With PBE0-D3(BJ) on r²SCAN+rVV10 geometries, we obtain for the reaction S-S + HCl → S-Cl + H-S of one molecule with one S-S bond in vitreous GeS₂ (at one 2.06 Å bond picked for a low product, with the attacked S bonded to 1 S and 1 Ge, and the leaving S to 1 S and 1 Ge at an angle of 114° to the bond) (remark: barely checked against measurements; a learned potential made the glass; probably about 0.2 eV too low, to judge by coupled cluster on molecules) a transition-state energy (relative to the free gas and the empty glass) of 1.78 eV and an activation barrier (from the molecule's lowest state beside the bond) of 2.25 eV.
With ωB97M-V//r²SCAN+rVV10 with a CCSD(T) cluster correction, we obtain for the etch step (*N)SiF3 + HF(g) + HF(g) → *NH + HF(g) + SiF4(g) (HF breaking the last Si-N back bond, with a second HF as the proton's relay; once the site has reacted with 2 HF; the site also has a dative bond) on β-phase Si₃N₄(0001) with mixed surface termination, 6.0 NH₂ plus 6.0 NH per nm² (surface unit cell of 1.50 nm²) (remark: r2SCAN+rVV10 missed its lab check on barriers; a higher saddle may lie on the way; a lower path may exist; the reference surface relaxed to a lower form; the saddle covers only a later part of the step) a transition-state energy (relative to the separated reactants) of 0.62 eV.
With HSE06-D3(BJ)//r²SCAN+rVV10 with a ωB97M-V cluster correction, we obtain for the etch step (*Ge)2(*GeH)Ge(NH2) + HCl(g) → (*Ge)2GeCl(NH2) + *GeH2 (HCl breaking the Ge-Ge dimer bond) on Ge(100)-2×1 with the dangling bond of every dimer atom saturated by one H (1.28 nm² supercell) (remark: r2SCAN+rVV10 missed its lab check on barriers; a higher saddle may lie on the way) a transition-state energy (relative to the separated reactants) of 1.08 eV and a reverse barrier of 1.86 eV.
Calculations on the etch step (*O)3Si(NH2) + HCl(g) → (*O)3SiCl + NH3(g) (HCl replacing NH2) on low-cristobalite SiO₂(101) with 4.9 NH₂ per square nanometre (1.63 nm² supercell) with r²SCAN+rVV10 (remark: this method missed its lab check on barriers; a higher saddle may lie on the way; a lower path may exist; the saddle covers only a later part of the step; the surface is metastable, as it has a lower form) yield a transition-state energy (relative to the separated reactants) of 0.44 eV.
Calculations on the reaction Si-H + HCl → Si-Cl + H2 of one molecule with one Si-H bond in amorphous hydrogenated silicon carbonitride (a-SiCN:H) containing 21 at.% hydrogen (Si₄₆N₃₂C₂₆H₂₈ model) (at one 1.49 Å bond picked for a low transition state and for a low product, with the attacked Si bonded to 1 H, 2 N and 1 C, and the leaving H to 1 Si) with r²SCAN+rVV10 (remark: barely checked against measurements; the glass is a bond-switching model; this glass's gap and easiest reactions may be those of defects; probably about 0.2 eV too low, to judge by coupled cluster on molecules) yield a transition-state energy (relative to the free gas and the empty glass) of 0.78 eV and an activation barrier (from the molecule's lowest state beside the bond) of 1.04 eV.
With rev-vdW-DF2 on r²SCAN+rVV10 geometries, we obtain for the reaction Si-Si + HCl → Si-Cl + H-Si of one molecule with one Si-Si bond in amorphous SiO_x (x = 1.5) in a supercell of composition Si₄₄O₆₆ (lowest among the bonds of this kind examined) (remark: barely checked against measurements; the glass is a bond-switching model; probably about 0.2 eV too low, to judge by coupled cluster on molecules) a transition-state energy (relative to the free gas and the empty glass) of 0.76 eV.
With HSE06-D3(BJ)//r²SCAN+rVV10, we obtain for the reaction C3H8(g) → CH(CH3)2* + H* (dissociative adsorption; CH(CH3)2 goes to the In adatom and H to the In rest atom) at an adatom and the nearest rest atom (bare In and bare In) on clean InN(0001) 2x2, In adatom model (surface cell area 1.30 nm²) (remark: r2SCAN+rVV10 missed its lab check on barriers; the path was followed in a higher electronic state) a transition-state energy (relative to the separated reactants) of 1.35 eV and a reverse barrier of 1.51 eV.
With rev-vdW-DF2 on r²SCAN+rVV10 geometries, we obtain for the reaction Si-O + CH3OH → Si-OCH3 + H-O of one molecule with one Si-O bond in phosphosilicate glass (PSG) with P:Si = 1:8 (Si₃₂P₄O₇₄ model) (arithmetic mean across 3 typical bonds) (remark: barely checked against measurements; the glass is a bond-switching model; probably about 0.2 eV too low, to judge by coupled cluster on molecules) a transition-state energy (relative to the free gas and the empty glass) of 1.69 eV and an activation barrier (from the molecule's lowest state beside the bond) of 2.05 eV.
With ωB97M-V//r²SCAN+rVV10, we obtain for the reaction SiH2(g) → SiH2* (addition to dangling bonds; the Si atom bridges the two sites) at two neighbouring top atoms (bare C and bare C) on otherwise H-passivated C(111) diamond surface (surface cell area 0.88 nm²) (remark: r2SCAN+rVV10 missed its lab check on barriers; a lower path may exist; a spin crossing wasn't calculated; a structure isn't fully relaxed; its electronic state is in doubt) a transition-state energy (relative to the separated reactants) of -2.61 eV.
Calculations on the reaction Hf-N + H2 → Hf-H + H-N of one molecule with one Hf-N bond in vitreous Hf₂Si₂O₅N₂ (one typical bond, r = 2.46 Å, θ(Hf–N–X) = 94°/94°/127°, nearest neighbors of attacked Hf: 5 O and 3 N, of leaving N: 1 Si and 3 Hf) with r²SCAN+rVV10 (remark: barely checked against measurements; a learned potential made the glass; probably about 0.2 eV too low, to judge by coupled cluster on molecules; the search is unsure in glasses with a metal; a higher saddle may lie on the way) yield a transition-state energy (relative to the free gas and the empty glass) of 2.04 eV and an activation barrier (from the molecule's lowest state beside the bond) of 1.04 eV.
Calculations on the reaction Si-O + CH3OH → Si-OCH3 + H-O of one molecule with one Si-O bond in organosilicate glass (SiCOH) with one methyl group to three Si (modelled as Si30C10O55H30) (at one 1.62 Å bond picked for a low transition state, with the attacked Si bonded to 4 O, and the leaving O to 2 Si at an angle of 122° to the bond) with r²SCAN on r²SCAN+rVV10 geometries (remark: barely checked against measurements; the glass is a bond-switching model; probably about 0.2 eV too low, to judge by coupled cluster on molecules; a higher saddle may lie on the way) yield a transition-state energy (relative to the free gas and the empty glass) of 0.75 eV and an activation barrier (from the molecule's lowest state beside the bond) of 1.08 eV.
With r²SCAN+rVV10, we obtain for the reaction Al-O + NH3 → Al-NH2 + H-O of one molecule with one Al-O bond in vitreous Al₂SiO₅ (one scissile bond of 1.7 Å selected for a low-lying transition state, with 4 O around the target Al and 2 Al around the leaving O, whose other bond is at 126° to it) (remark: barely checked against measurements; a learned potential made the glass; other bonds change too; probably about 0.2 eV too low, to judge by coupled cluster on molecules; the search is unsure in glasses with a metal; the attacked bond doesn't fully break) a transition-state energy (relative to the free gas and the empty glass) of -0.17 eV.
With PBE0-D3(BJ) on r²SCAN+rVV10 geometries, we obtain for the reaction Ge-Se + HCl → Ge-Cl + H-Se of one molecule with one Ge-Se bond in vitreous GeSe₂ (one typical bond, r = 2.36 Å, θ(Ge–Se–Ge) = 102°, nearest neighbors of attacked Ge: 4 Se, of leaving Se: 2 Ge) (remark: barely checked against measurements; a learned potential made the glass; probably about 0.2 eV too low, to judge by coupled cluster on molecules) a transition-state energy (relative to the free gas and the empty glass) of 1.13 eV and an activation barrier (from the molecule's lowest state beside the bond) of 0.80 eV.
With r²SCAN+rVV10, we obtain for the reaction Ge-O + NH3 → Ge-NH2 + H-O of one molecule with one Ge-O bond in vitreous GeO₂ (lowest among the bonds of this kind examined) (remark: barely checked against measurements; a learned potential made the glass; probably about 0.2 eV too low, to judge by coupled cluster on molecules; not counting bonds whose product is barely a minimum) a transition-state energy (relative to the free gas and the empty glass) of -0.15 eV.
Calculations on the reaction Si-O + HBr → Si-Br + H-O of one molecule with one Si-O bond in fluorosilicate glass (SiOF) with 7% F (modelled as Si36F8O68) (at one 1.63 Å bond picked for a low product, with the attacked Si bonded to 4 O, and the leaving O to 2 Si at an angle of 128° to the bond) with r²SCAN on r²SCAN+rVV10 geometries (remark: barely checked against measurements; the glass is a bond-switching model; probably about 0.2 eV too low, to judge by coupled cluster on molecules; the highest of 2 saddles) yield a transition-state energy (relative to the free gas and the empty glass) of 2.69 eV and an activation barrier (from the molecule's lowest state beside the bond) of 2.23 eV.
Calculations on the reaction W-O + HF → W-F + H-O of one molecule with one W-O bond in vitreous WO₃ (one typical bond, r = 1.94 Å, θ(W–O–W) = 121°, nearest neighbors of attacked W: 6 O, of leaving O: 2 W) with r²SCAN on r²SCAN+rVV10 geometries (remark: barely checked against measurements; a learned potential made the glass; its cells are open ones, with large voids; probably about 0.2 eV too low, to judge by coupled cluster on molecules; the search is unsure in glasses with a metal; the attacked bond doesn't fully break) yield a transition-state energy (relative to the free gas and the empty glass) of 0.74 eV and an activation barrier (from the molecule's lowest state beside the bond) of 0.98 eV.
Calculations on the reaction C=C + NH3 → C(NH2)-CH of one molecule with one C=C bond in hydrogenated amorphous carbon with 36 atomic percent hydrogen (simulated as C₉₆H₅₄) (1.32 Å C=C, a typical choice, attacked end bonded to 3 C, other end bonded to 3 C lying at 116° and 126° to the bond) with r²SCAN+rVV10 (remark: barely checked against measurements; the glass is a bond-switching model; probably about 0.2 eV too low, to judge by coupled cluster on molecules) yield a transition-state energy (relative to the free gas and the empty glass) of 3.07 eV and an activation barrier (from the molecule's lowest state beside the bond) of 3.55 eV.
With r²SCAN+rVV10, we obtain for the reaction Si-C + H2S → Si-SH + H-C of one molecule with one Si-C bond in organosilicate glass (SiCOH) with CH2 as a quarter of its bridges (modelled as Si32C16O48H32) (at one 1.9 Å bond picked for a low product, with the attacked Si bonded to 1 O and 3 C, and the leaving C to 2 H and 2 Si at angles of 108°, 109° and 117° to the bond) (remark: barely checked against measurements; the glass is a bond-switching model; probably about 0.2 eV too low, to judge by coupled cluster on molecules) a transition-state energy (relative to the free gas and the empty glass) of 2.52 eV and an activation barrier (from the molecule's lowest state beside the bond) of 2.66 eV.
With PBE0-D3(BJ) on r²SCAN+rVV10 geometries, we obtain for the reaction B-N + HCl → B-Cl + H-N of one molecule with one B-N bond in amorphous sp² network of BN (one bond selected for low E_TS, r = 1.44 Å, CN(attacked B) = 3 N, CN(leaving N) = 3 B, θ(B–N–B) = 106° and 112° relative to the bond) (remark: barely checked against measurements; the glass is a bond-switching model; probably about 0.2 eV too low, to judge by coupled cluster on molecules; the highest of 2 saddles) a transition-state energy (relative to the free gas and the empty glass) of -0.45 eV.
Calculations on the reaction Si-Si + H2S → Si-SH + H-Si of one molecule with one Si-Si bond in a-Si:H with 10 at.% H (H₁₂Si₁₀₈ model) (scission of a representative 2.36 Å Si–Si bond, attacked end attached to 4 Si, leaving end to 4 Si at 88°, 102° and 111° relative to the scissile bond) with r²SCAN on r²SCAN+rVV10 geometries (remark: barely checked against measurements; a learned potential made the glass; other bonds change too; some cells of the glass have a lower form; probably about 0.2 eV too low, to judge by coupled cluster on molecules) yield a transition-state energy (relative to the free gas and the empty glass) of 3.14 eV.
With r²SCAN on r²SCAN+rVV10 geometries, we obtain for the reaction Al-N + H2 → Al-H + H-N of one molecule with one Al-N bond in vitreous Al₃O₃N (for a representative 1.85 Å bond between the Al under attack (bound to 2 O, 2 N) and the leaving-group N (bound to 4 Al, at 85°, 107° and 125° to the bond)) (remark: barely checked against measurements; a learned potential made the glass; other bonds change too; probably about 0.2 eV too low, to judge by coupled cluster on molecules; the search is unsure in glasses with a metal; the attacked bond doesn't fully break) a transition-state energy (relative to the free gas and the empty glass) of 2.75 eV.
With r²SCAN on r²SCAN+rVV10 geometries, we obtain for the reaction Zn-O + H2S → Zn-SH + H-O of one molecule with one Zn-O bond in vitreous InGaZnO₄ (at one 1.97 Å bond picked for a low transition state and for a low product, with the attacked Zn bonded to 4 O, and the leaving O to 2 Zn and 2 In at angles of 84°, 113° and 166° to the bond) (remark: barely checked against measurements; a learned potential made the glass; other bonds change too; probably about 0.2 eV too low, to judge by coupled cluster on molecules; the search is unsure in glasses with a metal; the attacked bond doesn't fully break) a transition-state energy (relative to the free gas and the empty glass) of 1.64 eV.
With r²SCAN on r²SCAN+rVV10 geometries, we obtain for the reaction Hf-O + H2S → Hf-SH + H-O of one molecule with one Hf-O bond in amorphous HfSiO4 (at one 2.09 Å bond picked for a low transition state, with the attacked Hf bonded to 6 O, and the leaving O to 3 Hf at angles of 97° and 151° to the bond) (remark: barely checked against measurements; a learned potential made the glass; other bonds change too; probably about 0.2 eV too low, to judge by coupled cluster on molecules; the search is unsure in glasses with a metal; the attacked bond doesn't fully break) a transition-state energy (relative to the free gas and the empty glass) of 0.15 eV and an activation barrier (from the molecule's lowest state beside the bond) of 0.81 eV.
Calculations on the reaction Si-O + CH3OH → Si-OCH3 + H-O of one molecule with one Si-O bond in borophosphosilicate glass (BPSG) with 3 B and 2 P atoms per 14 Si atoms (Si₂₈B₆P₄O₇₅ cell) (one typical bond, r = 1.61 Å, θ(Si–O–Si) = 137°, nearest neighbors of attacked Si: 4 O, of leaving O: 2 Si) with PBE0-D3(BJ) on r²SCAN+rVV10 geometries (remark: barely checked against measurements; the glass is a bond-switching model; probably about 0.2 eV too low, to judge by coupled cluster on molecules; the highest of 2 saddles) yield a transition-state energy (relative to the free gas and the empty glass) of 1.77 eV and an activation barrier (from the molecule's lowest state beside the bond) of 1.57 eV.
Calculations on the reaction Ge-Ge + HCl → Ge-Cl + H-Ge of one molecule with one Ge-Ge bond in vitreous GeSe (selected Ge–Ge bond, r = 2.58 Å, low TS energy, attacked Ge bound to 3 Se and 1 Ge, leaving Ge bound to 1 Se and 2 Ge at 93° and 97° to the bond) with r²SCAN on r²SCAN+rVV10 geometries (remark: barely checked against measurements; a learned potential made the glass; probably about 0.2 eV too low, to judge by coupled cluster on molecules; the attacked bond doesn't fully break) yield a transition-state energy (relative to the free gas and the empty glass) of 1.12 eV and an activation barrier (from the molecule's lowest state beside the bond) of 0.51 eV.
Calculations on the reaction Zr-O + NH3 → Zr-NH2 + H-O of one molecule with one Zr-O bond in vitreous Zr₂Al₂O₇ (one typical reaction site, bond length 2.02 Å, first shell of the attacked Zr: 7 O, of the leaving O: 1 Al and 2 Zr at 106° and 121° to the bond) with r²SCAN+rVV10 (remark: barely checked against measurements; a learned potential made the glass; other bonds change too; probably about 0.2 eV too low, to judge by coupled cluster on molecules; the search is unsure in glasses with a metal; the attacked bond doesn't fully break; includes a lasting rearrangement of the glass) yield a transition-state energy (relative to the free gas and the empty glass) of 3.28 eV.
With r²SCAN+rVV10, we obtain for the reaction H2(g) + CH3* → H* + CH4(g) (exchange with a surface group; the molecule's H atom bonds to the surface group's C atom, and the rest of the molecule stays on the surface) at a surface Ga atom on (110)-oriented GaP surface, otherwise free of adsorbates (hydrogen attached to an adjacent phosphorus atom, in-plane cell area 1.25 nm²) (remark: not checked against measurements) a transition-state energy (relative to the separated reactants) of 1.18 eV and a reverse barrier (from the adsorbed products) of 1.42 eV.
Calculations on the reaction Si-O + HCl → Si-Cl + H-O of one molecule with one Si-O bond in amorphous SiO_x (x = 1.75) in a supercell of composition Si₄₀O₇₀ (one typical bond, r = 1.62 Å, θ(Si–O–Si) = 127°, nearest neighbors of attacked Si: 4 O, of leaving O: 2 Si) with PBE0-D3(BJ) on r²SCAN+rVV10 geometries (remark: barely checked against measurements; the glass is a bond-switching model; probably about 0.2 eV too low, to judge by coupled cluster on molecules) yield a transition-state energy (relative to the free gas and the empty glass) of 1.66 eV and an activation barrier (from the molecule's lowest state beside the bond) of 1.88 eV.
With r²SCAN on r²SCAN+rVV10 geometries, we obtain for the reaction Si-C + HBr → Si-Br + H-C of one molecule with one Si-C bond in non-crystalline silicon oxycarbide containing 9 atom % C but no H (simulation cell Si₄₂C₁₀O₆₄) (for a representative 1.85 Å bond between the Si under attack (bound to 3 O, 1 C) and the leaving-group C (bound to 4 Si, at 106°, 114° and 122° to the bond)) (remark: barely checked against measurements; the glass is a bond-switching model; probably about 0.2 eV too low, to judge by coupled cluster on molecules; the highest of 3 saddles; a higher saddle may lie on the way; the search may have missed a lower form) a transition-state energy (relative to the free gas and the empty glass) of 2.89 eV and an activation barrier (from the molecule's lowest state beside the bond) of 3.03 eV.
Calculations on the reaction Si-H + HBr → Si-Br + H2 of one molecule with one Si-H bond in a-SiC:H (42 at.% H, Si₄₀C₄₄H₆₀) (arithmetic mean across 3 typical bonds) with rev-vdW-DF2 on r²SCAN+rVV10 geometries (remark: barely checked against measurements; the glass is a bond-switching model; probably about 0.2 eV too low, to judge by coupled cluster on molecules; a higher saddle may lie on the way; at some sites it includes a lasting rearrangement of the glass) yield a transition-state energy (relative to the free gas and the empty glass) of 1.56 eV.
Calculations on the reaction Si-CH3 + H2S → Si-SH + CH4 of one molecule with one Si-CH3 bond in carbon-doped oxide (SiCOH) with one CH3 per Si (amorphous Si₂₂C₂₂O₃₃H₆₆ model) (chosen typical bond 1.84 Å, attacked Si first shell O at 1.63, 1.63, 1.63 Å plus C at 1.84 Å, leaving C 3×H + 1×Si inclined 111°, 111°, 111° to the bond) with PBE0-D3(BJ) on r²SCAN+rVV10 geometries (remark: barely checked against measurements; the glass is a bond-switching model; probably about 0.2 eV too low, to judge by coupled cluster on molecules) yield a transition-state energy (relative to the free gas and the empty glass) of 2.39 eV and an activation barrier (from the molecule's lowest state beside the bond) of 2.47 eV.
Calculations on the reaction Mg-O + HF → Mg-F + H-O of one molecule with one Mg-O bond in vitreous MgAl₂O₄ (a single bond of length 2.01 Å selected for low TS energy, target Mg bound to 5 O, departing O bound to 2 Al plus 1 Mg at 98° and 151° from the bond) with rev-vdW-DF2 on r²SCAN+rVV10 geometries (remark: barely checked against measurements; a learned potential made the glass; probably about 0.2 eV too low, to judge by coupled cluster on molecules; the search is unsure in glasses with a metal; the attacked bond doesn't fully break) yield a transition-state energy (relative to the free gas and the empty glass) of -0.36 eV.